At the PBEsol (partly with r2SCAN force constants) + T-matrix and Boltzmann transport level, Re on Mg's site in MgO (Fm-3m) (charge -1, no free-carrier scattering) (remark: the same calculation in r2SCAN missed its lab check on dopants that give free carriers; the defect's scattering is probably a little low) shows a lattice thermal conductivity (LTC) with 1 × 10^17 defects/cm^3 at room temperature of 54.2 W m-1 K-1, a phononic thermal conductivity at room temperature with 1 × 10¹⁸ defects per cubic centimeter of 53.6 W m-1 K-1, a κph (T = 300 K, n_def = 1 × 10¹⁹ cm⁻³) of 49.0 W m-1 K-1, a κph (T = 300 K, N_def = 1 × 10²⁰ cm⁻³) of 32.5 W m-1 K-1 and a κph (T = 300 K, n_def = 1 × 10²¹ cm⁻³) of 11.6 W m-1 K-1.